| Crystal | Symmetry | Case | Theory | Remark | Result |
|---|---|---|---|---|---|
| baddeleyite (ZrO<sub>2</sub>) | - | F–Ca complex (F<sub>O</sub>–Ca<sub>Zr</sub>), charge 0, spin 1/2, on the O site with 3 Zr at a mean 2.09 Å, about C1 symmetry, nucleus: Zr with 7 O at 2.05 to 2.30 Å, 4.03 Å from the atom with the most spin | PBEsol on HSE06 geometries | this charge is never the stable one | net spin on the atom (in its Voronoi cell) 0.008 electrons |
| monoclinic HfO2 | P21/c | In on Hf's site next to Nb on Hf's site, charge -1, spin 1/2, about C1 symmetry, nucleus: Hf with 7 O at 2.03 to 2.25 Å, 3.42 Å from the atom with the most spin | HSE06 | - | net spin on the atom (in its Voronoi cell) 0.007 electrons; net s spin on the atom (in its PAW sphere) 0.001 electrons; net d spin on the atom (in its PAW sphere) 0.006 electrons |
| Si | - | F–Te complex (F<sub>i</sub>–Te<sub>Si</sub>), charge 0, spin 1/2, about C3v symmetry, nucleus: Si with 4 Si at 2.36 Å, 4.49 Å from the atom with the most spin, mean of 3 alike | DD-PBE0 on HSE06 geometries | the cell is far too small for this state; sensitive to the k-mesh | net spin on the atom (in its Voronoi cell) 0.004 electrons |
| 4H-SiC | P63mc | Cl on C's site next to P on Si's site, 4H polytype, charge -1, spin 1/2, on the hexagonal site of C and the quasi-cubic site of Si, about C1 symmetry, nucleus: Si with 4 C at 1.88 to 1.89 Å, 2.68 Å from the atom with the most spin | PBEsol on HSE06 geometries | - | net spin on the atom (in its Voronoi cell) 0.053 electrons |
| AlN | - | substitutional Ta on the Al site (Ta<sub>Al</sub>), charge -1, spin 3/2, about Cs symmetry, nucleus: Ta with 5 N at 2.08 to 2.79 Å, part of the defect and with the most spin | DD-PBE0 on HSE06 geometries | sensitive to the k-mesh | net spin on the atom (in its Voronoi cell) 1.639 electrons |
| HfZrO<sub>4</sub> | Pc, monoclinic | Y–Ta complex (Y<sub>Zr</sub>–Ta<sub>Hf</sub>), polar orthorhombic phase, Hf and Zr in alternate (001) planes, charge -1, spin 1/2, about C1 symmetry, nucleus: Zr with 7 O at 2.05 to 2.25 Å, 3.46 Å from the atom with the most spin | r2SCAN on HSE06 geometries | - | net spin on the atom (in its Voronoi cell) 0.014 electrons |
| cubic Y2O3 | Ia-3 | F on O's site next to N on O's site, charge -1, spin 1/2, about C1 symmetry, nucleus: Y with 5 O at 2.22 to 2.35 Å and 1 F at 2.43 Å, 4.02 Å from the atom with the most spin | PBEsol on HSE06 geometries | this charge is never the stable one | net spin on the atom (in its Voronoi cell) 0.120 electrons |
| α-quartz GeO2 | P3121 | Y on Ge's site next to Y on Ge's site, charge -1, spin 1/2, about C1 symmetry, nucleus: Y with 7 O at 2.09 to 3.01 Å, part of the defect, 4.74 Å from the atom with the most spin | r2SCAN on HSE06 geometries | this charge is never the stable one | net spin on the atom (in its Voronoi cell) 0.002 electrons |
| GaAs | - | substitutional Sn on the As site (Sn<sub>As</sub>), charge 0, spin 1/2, about C1 symmetry, nucleus: As with 4 Ga at 2.45 to 2.47 Å, 3.99 Å from the atom with the most spin | r2SCAN on HSE06 geometries | probably depends on the cell's size; sensitive to the k-mesh | net spin on the atom (in its Voronoi cell) 0.042 electrons |
| A-La<sub>2</sub>O<sub>3</sub> | - | Ge–Ge complex (Ge<sub>La</sub>–Ge<sub>La</sub>), charge -1, spin 1/2, about C1 symmetry, nucleus: La with 7 O at 2.30 to 2.93 Å, 3.82 Å from the atom with the most spin | r2SCAN on HSE06 geometries | this charge is never the stable one | net spin on the atom (in its Voronoi cell) 0.007 electrons |
| C | Fd-3m | Ni on C's site, charge -2, spin 1, about C3v symmetry, nucleus: C with 4 C at 1.54 to 1.55 Å, 2.96 Å from the atom with the most spin, mean of 3 alike | r2SCAN on HSE06 geometries | - | net spin on the atom (in its Voronoi cell) 0.010 electrons |
| zircon-type HfSiO<sub>4</sub> | - | vacancy–B complex (V<sub>O</sub>–B<sub>Si</sub>), charge 0, spin 1/2, about Cs symmetry, nucleus: Hf with 7 O at 2.10 to 2.26 Å, with the most spin | DD-PBE0 on HSE06 geometries | - | net spin on the atom (in its Voronoi cell) 0.330 electrons |
| GaP | - | H–Te complex (H<sub>i</sub>–Te<sub>P</sub>), charge +1, spin 1/2, about Cs symmetry, nucleus: P with 4 Ga at 2.36 to 2.37 Å, 2.36 Å from the atom with the most spin, mean of 2 alike | r2SCAN on HSE06 geometries | this charge is never the stable one | net spin on the atom (in its Voronoi cell) 0.039 electrons |
| rutile SnO2 | P42/mnm | Pt on Sn's site, charge +1, spin 1/2, about D2h symmetry, nucleus: Sn with 6 O at 2.05 to 2.16 Å, 3.73 Å from the atom with the most spin, mean of 4 alike | HSE06 | - | net spin on the atom (in its Voronoi cell) -0.002 electrons; net s spin on the atom (in its PAW sphere) -0.001 electrons; net p spin on the atom (in its PAW sphere) -0.002 electrons |
| GaN | - | N–Sc complex (N<sub>i</sub>–Sc<sub>Ga</sub>), charge 0, spin 1/2, about C1 symmetry, nucleus: Sc with 5 N at 2.01 to 2.16 Å, part of the defect, 2.01 Å from the atom with the most spin | HSE06 | - | net spin on the atom (in its Voronoi cell) -0.005 electrons; net s spin on the atom (in its PAW sphere) -0.001 electrons; net p spin on the atom (in its PAW sphere) 0.001 electrons; net d spin on the atom (in its PAW sphere) -0.010 electrons |
| Ge | - | Cd on a lattice site (Cd<sub>Ge</sub>), at the measured lattice, charge -1, spin 1/2, about Cs symmetry, nucleus: Ge with 4 Ge at 2.45 Å, 3.93 Å from the atom with the most spin, mean of 2 alike | DD-PBE0 on HSE06 geometries | probably depends on the cell's size; sensitive to the k-mesh | net spin on the atom (in its Voronoi cell) 0.029 electrons |